First-principles data

diamond cubic Si [Fd-3m], N interstitial | G0W0@r2SCAN + r2SCAN relaxation energies (remark: a lower state may be missing; not converged with the cell's size; not checked against measurements) | (0/+) thermodynamic transition level above the valence band edge 0.61 eV | (-/0) thermodynamic transition level above the valence band edge 0.90 eV [experiment: Si (Fd-3m): defect level below the conduction band = 0.142 eV (for N, donor, implanted at 625 C, possibly interstitial N)]